Simulation summary

CN* on Si-terminated IrSi(011) (setting with b < a < c) was studied in r2SCAN+rVV10//rev-vdW-DF2 (remark: the same calculation in rev-vdW-DF2 missed its lab check), where its reaction energy to form it from the gases CH$_4$, NH$_3$ and H$_2$ equals 2.66 eV. adsorbed SiHOC(CF$_3$)(CHC(CF$_3$)(O)) on Cu(111) was studied in optB88-vdW//rev-vdW-DF2 (remark: the same calculation in rev-vdW-DF2 missed its lab check), where its formation energy relative to H$_2$O(g), CH$_4$(g), SiH$_4$(g), HF(g) and H$_2$(g) equals 8.56 eV. Within RPBE//rev-vdW-DF2, Al(CH$_2$CHCH$_2$)(C$_2$H$_5$) on Al/Co-terminated CoAl(110) (remark: the same calculation in rev-vdW-DF2 missed its lab check) is found to have a formation energy w.r.t. Al(s) + CH$_4$(g) + H$_2$(g) of 3.74 eV. Within optB88-vdW//rev-vdW-DF2, SiCH3* on Si-terminated TaSi2(10-12) (remark: the same calculation in rev-vdW-DF2 missed its lab check) is found to have a reaction energy to form it from the gases CH$_4$, SiH$_4$ and H$_2$ of -0.42 eV.